| formula | space group | theory | remark | energy of mixing from Ba4Au2O and Sr4Au2O in the I4/mmm structure [meV/atom] |
|---|---|---|---|---|
| BaSr3Au2O | No. 71 | r2SCAN | doubtful: the cell and its end members may not have kept one structure | 40.95 |
| Ba3SrAu2O | Immm | PBEsol | doubtful: the cell and its end members may not have kept one structure | -14.47 |